DFT results

SiB₃(100) [Imma] contacted by AuZn(100) [Pm3̄m] by r2SCAN+rVV10 with HSE06 band edges (remark: this method failed a lab check: a barrier's change between two metals on one substrate) -> n-type SBH 1.56 eV, p-type SBH 0.63 eV
Y₂C(0001) [R3̄m]/HfSiO₄(100) [I4₁/amd] by r2SCAN+rVV10 (remark: this method failed a lab check: work of separation) -> ideal work of separation 1.82 J m-2
Pnma SnSe(100) on Pnma CuSbS2(001) by r2SCAN+rVV10 with HSE06 band edges -> valence-band offset (SnSe minus CuSbS₂) 0.74 eV, conduction-band offset (SnSe minus CuSbS₂) 0.08 eV
ScRh₃/ZnO(0001̄) interface by r2SCAN -> interface energy E_int -2.23 J m-2
Fm-3m VN(100) on Fd-3m LaMg2(100) by r2SCAN+rVV10 -> ideal work of separation 1.67 J m-2, shortest distance across the interface 2.07 Å, interfacial contact potential 0.20 eV
F-43m NbRuSb(110) on I4/mmm Ba2SnO4(001) by r2SCAN+rVV10 -> ideal work of separation 1.32 J m-2, shortest distance across the interface 1.83 Å, interfacial dipole energy 3.11 eV
Nb₃Se₄(101̄0) [P6₃/m]/Pt₂Si(101) [I4/mmm] by r2SCAN+rVV10 -> ideal work of separation 1.52 J m-2, shortest distance across the interface 2.57 Å, interfacial contact potential -1.40 eV
AgAlSe₂(101) [I4̄2d] on top of Se(101̄0) [P3₁21] by r2SCAN+rVV10 with HSE06 band edges -> valence-band offset (AgAlSe₂ minus Se) -0.28 eV, conduction-band offset (AgAlSe₂ minus Se) 0.46 eV
Fm-3m CoSi2(111) on I41/amd HfSiO4(101) by r2SCAN+rVV10 -> shortest distance across the interface 1.80 Å, interfacial dipole energy 1.36 eV
ScPt₃/Ge(111) interface by r2SCAN -> interface energy E_int 0.33 J m-2
crystalline Os3Zr on amorphous HfO2 with 2 O/nm² between them by r2SCAN (remark: a learned potential made the glass) -> separated-electrode WF 4.604 eV, unrelaxed work of separation 3.786 J m-2
IrGa/SiGe(100) interface by r2SCAN with HSE06 band edges (remark: this method failed its lab check) -> n-type SBH 0.83 eV, p-type SBH 0.20 eV
SrGeO₃/BiAlO₃ heterojunction, (001) orientation, at the in-plane lattice constant of BiAlO₃ by a dielectric-dependent hybrid+SOC -> valence-band offset (SrGeO₃ minus BiAlO₃) -1.011 eV, theoretical band gap of SrGeO₃ 2.668 eV, theoretical band gap of BiAlO₃ 2.973 eV
P63mc BeO(10-10) on Cmc21 Ge2ON2(010) by r2SCAN+rVV10 -> ideal work of separation 1.35 J m-2, shortest distance across the interface 1.74 Å, interfacial dipole energy -0.93 eV
PtBi₂/4H-SiC(0001) interface by r2SCAN with HSE06 band edges (remark: this method failed its lab check) -> n-type SBH 1.53 eV, p-type SBH 1.61 eV
Fm-3m Pt(111) on Pnna BiTaO4(010) by r2SCAN+rVV10 with HSE06 band edges (remark: this method failed a lab check: a barrier's change between two metals on one substrate) -> n-type SBH 2.61 eV, p-type SBH 1.60 eV